Simulation summary

According to r2SCAN, Ag9Cu2Ti16 [C2/m, No. 12] (distant pair) has a minimum distance between the two copper atoms of 4.875 Å.